orthorhombic V5W3Pd4 (space group Imm2) by PBEsol → lowest optical-branch frequency at the BZ center (negative for an imaginary mode) 78.06 cm^-1
LaAu4In3 (space group P4/mmm) by LDA (remark: doubtful: it includes the strain energy of another functional's geometry) → E_f -0.4 eV atom⁻¹
Cr3Mo3Ge2 (space group R32) by MS-B86bl → mean atomic volume 13 Å³/atom
rhombohedral Ti5VAlC3 (space group R3m), +1% uniaxial strain along [0001] by BEEF-vdW → magnetization M 0.0 Bohr magnetons per atom
trigonal NaFeAlH6 (space group P312), -1.5% biaxial strain in the (0001) plane by TASK → computed minimum direct band gap 2.051 eV
orthorhombic GeSc2S4 (space group Cmme) by PET-OMAD-S (machine-learned potential) → Voigt–Reuss–Hill shear modulus 45.10 GPa, Young's modulus (Voigt–Reuss–Hill average) 111.5 GPa, maximum zone-centre vibrational frequency of the computational cell 335.5 cm^-1, Poisson's ratio (Voigt–Reuss–Hill average) 0.236, longitudinal sound speed in the polycrystalline material 6.133 km/s, polycrystalline transverse sound velocity 3.604 km/s
Nb3B4 (space group Immm), +1% biaxial strain in the (100) plane by PET-OMat-S (machine-learned potential) → elastic strain energy 3.383 meV/atom, average in-plane normal stress (+ tensile, − compressive) 5.069 GPa
orthorhombic Ge2HfSiO8 (space group Pmmm) by HSE06 → computed electronic band gap 3.6 eV
trigonal Ti2CoPd2Si4 (space group P-3m1), +1.6% uniaxial strain along [11-20], other dimensions held by LDA → DOS within ~0.2 eV of EF 0.573 states/eV per atom, elastic strain energy 2.901 meV/atom, σ (uniaxial, tension positive) 3.920 GPa
monoclinic Ca2MoO5 (space group C2), -2.25% biaxial strain in the (001) plane, other dimensions held by PBEsol → elastic strain energy 8.960 meV/atom, average in-plane normal stress (+ tensile, − compressive) -4.013 GPa
Co2Si (space group Fm-3m) by TPSS (remark: doubtful: it includes the strain energy of another functional's geometry) → E_f -0.1 eV atom⁻¹; vs observed: Co2Si (Co2Si type, orthorhombic, Pnma): formation enthalpy -27.6 kcal/mol
Ru7Pb3 (space group C2/m) by r2SCAN → E_f 0.6 eV atom⁻¹
tetragonal potassium ferrate(V) (space group I4/mmm) by PBEsol+SOC → magnetization M 0.6 Bohr magnetons per atom
tetragonal Ta3WO8 (space group I4/mmm) by HSE06 → computed electronic band gap 0.0 eV
Lu2SnSe (space group R-3m) by r2SCAN-L → E_f -1.2 eV atom⁻¹
CoAuCu4Sn6 (space group P-3m1), at 5 GPa by PBEsol → mean atomic volume 18 Å³/atom
monoclinic Ga3PAs2 (space group C2/m), C2/m order with 50% unlike pairs by LDA (remark: doubtful: it includes the strain energy of another functional's geometry) → relative energy vs. the C2/m ordering with 56% heteroatomic pairs -4.177 meV/atom
tetragonal MgAu2F8 (space group I422) by PBEsol (remark: doubtful) → electron effective mass m* 1.65 m_e
tetragonal RuIrNi2Cu8 (space group I4/mmm) by optB88-vdW (remark: doubtful: it includes the strain energy of another functional's geometry) → E_f 0.1 eV atom⁻¹
Ta3WB4 (space group P-1) by LDA (remark: doubtful: it includes the strain energy of another functional's geometry) → relative energy E_rel (reference: Cm ordering) 2.313 meV/atom
trigonal TiW3S7Se (space group P3m1) by LDA → DOS within ~0.4 eV of EF 0.149 states/eV per atom
tetragonal Mn2NiZnC (space group P4/mmm), spins parallel by BEEF-vdW → mean atomic volume 11 Å³/atom
monoclinic Ca3PtCu (space group P21/m) by PBEsol → computed electronic band gap 0.0 eV
rhombohedral PrCuO3 (space group R-3c) by SOGGA → DOS within ~0.2 eV of EF 1.601 states/eV per atom, spin polarization near the Fermi level 75.33 %, highest spin moment of any atom 1.499 μB